{"compound": "Sr2AgAuCu2Si4", "space_group": "C222", "method": "r²SCAN", "volume [A^3/atom]": 18.7}
{"compound": "Cd4HgS3Te2", "space_group": "R3m, No. 160", "method": "r²SCAN", "unit-cell edge length a [Å]": 4.352, "unit-cell parameter c [Å]": 53.41, "mass density [g cm⁻³]": 5.696, "mean nearest-neighbour (NN) spacing [Å]": 2.626}
{"compound": "Cs4KCuO2Se", "space_group": "P4/mmm, No. 123", "method": "PBEsol", "volume [A^3/atom]": 33.2}
{"compound": "Sr2PtSe", "space_group": "P4/mmm", "method": "PBEsol on HSE06 bands+SOC", "remark": "doubtful", "electron mobility averaged over all directions at 300 K [cm²/Vs]": 162.8, "electron mobility (⊥ c, 300 K) [cm²/Vs]": 199.5, "300 K electron mobility along the crystallographic c-axis [cm²/Vs]": 89.47}
{"compound": "Ti2SiGe", "space_group": "Cmmm, No. 65", "method": "HSE06", "remark": "doubtful", "mean magnitude of the group velocity on the Fermi surface [10⁵ m/s]": 5.490}
{"compound": "Ca2PdNiZn", "space_group": "Imm2, No. 44", "method": "HSE12s", "D(E) averaged from about 0.2 eV below to about 0.2 eV above EF [states/eV per atom]": 0.343}
{"compound": "YPdP", "space_group": "P6_3/mmc, No. 194", "system": "on the lattice of LaPdP", "method": "r²SCAN", "D(E) averaged from about 0.2 eV below to about 0.2 eV above EF [states/eV per atom]": 0.352}
{"compound": "GeSi11", "space_group": "P-4m2, No. 115", "method": "GFN1-xTB (tight binding)", "B0 [GPa]": 83}
{"compound": "MoW2AlN4", "space_group": "P3m1, No. 156", "method": "HSE06", "D(E) averaged from about 0.2 eV below to about 0.2 eV above EF [states/eV per atom]": 0.413}
{"compound": "LiAgAl2S4", "space_group": "I-4, No. 82", "method": "HSE06", "remark": "without LO-TO splitting", "highest phonon wavenumber at q = 0 (without LO–TO splitting) [cm⁻¹]": 442}
{"compound": "LiIrO2", "space_group": "R-3m, No. 166", "method": "BEEF-vdW", "remark": "doubtful: the result may have an error that comes from the set-up or the analysis", "minimum optical phonon frequency ω_min at the Γ point (imaginary modes negative) [cm⁻¹]": 172.2}
{"compound": "Ti2Mo", "space_group": "Cmcm, No. 63", "method": "r²SCAN", "D(E) averaged from about 0.2 eV below to about 0.2 eV above EF [states/eV per atom]": 1.194}
{"compound": "CsSrAs", "space_group": "P4/nmm, No. 129", "method": "LDA", "remark": "without LO-TO splitting", "highest phonon wavenumber at q = 0 (without LO–TO splitting) [cm⁻¹]": 164}
{"compound": "Sb3O4Br", "space_group": "P4/mmm, No. 123", "method": "M06", "calculated direct gap Eg,dir [eV]": 3.076, "median energy of optical transitions [eV]": 7.295}
{"compound": "ilmenite-type zinc metasilicate", "method": "r²SCAN", "unit-cell edge length a [Å]": 4.754, "unit-cell parameter c [Å]": 13.79, "mass density [g cm⁻³]": 5.222, "mean nearest-neighbour (NN) spacing [Å]": 1.813, "experiment": "a = 4.746, c = 13.757 Å (ilmenite), density 5.253 g/cm³ (ilmenite, X-ray density, powder X-ray diffraction)"}
{"compound": "Hf2ZrC3", "space_group": "I4/mmm, No. 139", "method": "PBEsol", "D(E) averaged from about 0.2 eV below to about 0.2 eV above EF [states/eV per atom]": 0.141, "Drude plasma energy ħω_p averaged over directions [eV]": 3.190, "bare in-plane plasma frequency ωp,ab [eV]": 3.192, "c-axis unscreened plasma energy [eV]": 3.184, "direction-averaged ρλ [10⁻¹⁶ Ω m²]": 31.88, "product of resistivity and electron mean free path in the ab plane [10⁻¹⁶ Ω m²]": 32.22}
{"compound": "Nb2Mn", "space_group": "I4/mcm", "method": "HISS", "magnetization M [μB/atom]": 0.52}
{"compound": "MgZrAuAg", "space_group": "F-43m, No. 216", "method": "EAM (force field)", "volume [A^3/atom]": 19.5}
{"compound": "cadmium gallium oxide", "space_group": "P-42m, No. 111", "system": "+2.4% biaxial strain in the (001) plane, other dimensions held", "method": "r2SCAN+D4", "strain-induced change in total energy [meV per atom]": 10.98, "average in-plane stress (tensile positive) [GPa]": 5.055}
{"compound": "Mg2SnTe3", "space_group": "Immm, No. 71", "method": "LDA", "minimum optical phonon frequency ω_min at the Γ point (imaginary modes negative) [cm⁻¹]": 56.39}
{"compound": "BaPdPbSi2", "space_group": "I4mm, No. 107", "system": "on the lattice of BaPdGeSi2", "method": "r²SCAN", "D(E) averaged from about 0.2 eV below to about 0.2 eV above EF [states/eV per atom]": 0.318}
{"compound": "In4As2PSb", "space_group": "I-4, No. 82", "system": "-1% biaxial strain in the (001) plane", "method": "r²SCAN", "strain-induced change in total energy [meV per atom]": 1.440, "average in-plane stress (tensile positive) [GPa]": -0.796}
{"compound": "Hf2Ge", "space_group": "I4/mcm", "system": "+4.5% uniaxial strain along [100]", "method": "r²SCAN", "unit-cell parameter c [Å]": 5.235, "mass density [g cm⁻³]": 12.08, "mean nearest-neighbour (NN) spacing [Å]": 2.763, "shortest Hf–X distance (X in the first shell) [Å]": 2.836, "d_max from Hf to its first coordination shell [Å]": 3.679, "mean transverse normal strain [%]": -0.944, "experiment": "unstrained Hf2Ge (CuAl2 type, I4/mcm): a = 6.58, c = 5.37 Å"}
{"compound": "Cu3Zn", "space_group": "P-6m2", "method": "rMS-RPBEl", "E_form [eV atom⁻¹]": -0.02, "experiment": "Cu3Zn (phase not stated): formation enthalpy -30.1 kJ/mol, or -0.0781 eV/atom (298 K)"}
{"compound": "PtCu", "space_group": "P4mm, No. 99", "method": "PET-OMat-S (machine-learned potential)", "E_form [eV atom⁻¹]": -0.11}
{"compound": "Ba5CaSi2O2", "space_group": "Imm2, No. 44", "method": "r²SCAN", "mass density [g cm⁻³]": 4.653, "mean nearest-neighbour (NN) spacing [Å]": 2.702, "unit-cell edge length a [Å]": 7.511, "unit-cell parameter b [Å]": 10.22, "unit-cell parameter c [Å]": 7.575, "average nearest-neighbor distance around Ca (CN = 2) [Å]": 2.413}
{"compound": "nickel cyanamide", "space_group": "P-6m2, No. 187", "method": "PBEsol", "maximum local spin moment [μ_B]": 1.033}
{"compound": "Ga4AlP4Sb", "space_group": "Imm2", "system": "-2% biaxial strain in the (001) plane", "method": "HSE06", "unit-cell edge length a [Å]": 3.876, "unit-cell parameter b [Å]": 19.43, "unit-cell parameter c [Å]": 5.690, "mass density [g cm⁻³]": 4.274, "mean nearest-neighbour (NN) spacing [Å]": 2.376, "shortest P–X distance (X in the first shell) [Å]": 2.348}
{"compound": "CaMgPtGe2", "space_group": "I-4m2, No. 119", "method": "r²SCAN", "phonon-limited basal-plane resistivity at 300 K [micro-ohm cm]": 13.70, "ρph(300 K) along c [micro-ohm cm]": 17.71, "λ": 0.243, "300 K electron mean free path [nm]": 13.68}
{"compound": "Cd3Ga3Sb3Se2S", "space_group": "Cm, No. 8", "method": "r²SCAN", "electron effective mass m* [m_e]": 0.06}
{"compound": "YTi2Rh3", "space_group": "P4/mmm", "system": "on the lattice of YHf2Rh3", "method": "PET-OMat-S (machine-learned potential)", "remark": "without LO-TO splitting", "highest phonon wavenumber at q = 0 (without LO–TO splitting) [cm⁻¹]": 241}
{"compound": "titanium(IV) selenide", "space_group": "Fd-3m, No. 227", "method": "PBEsol", "minimum optical phonon frequency ω_min at the Γ point (imaginary modes negative) [cm⁻¹]": 84.18}